Crystal & Symmetry & Case & Method & Remark & Result \\
\hline
Mn2YB2 & I4/mmm, No. 139 & - & DFT-LDA & - & DOS near E_F (about ±0.4 eV) 0.686 states/eV per atom; DOS spin polarization near E_F 4.72 %; maximum local spin moment 1.874 μB \\
PtBa2Si & R3m, No. 160 & neutral vacancy on the Pt sublattice, 28-atom supercell, elemental reference states & HSE & doubtful: it includes the strain energy of another functional's geometry & defect formation enthalpy ΔH_f 2.57 eV \\